Calculated properties

[SCAN] body-centered orthorhombic beryllium hydride: E_form = -0.12 eV/atom [measured: BeH2 (phase not stated): formation enthalpy -19.05 kJ/mol (298 K)]
[rev-vdW-DF2] colquiriite-type LiSAF: E_form = -3.71 eV/atom